## cubic gallium arsenide, Cr replacing Ga (Cr(Ga)), defect charge -1, spin magnetic moment 4 μ_B
r²SCAN results
remark: rough, as its electronic state depends on the k-points
off-center displacement of Cr: 0.05 Å

## indium gallium zinc oxide (ZnInGaO₄) in No. 160, Cr replacing In (Cr(In)), ordered host lattice, charge-neutral defect, N↑ − N↓ = 3
r²SCAN results
off-center displacement of Cr: 0.01 Å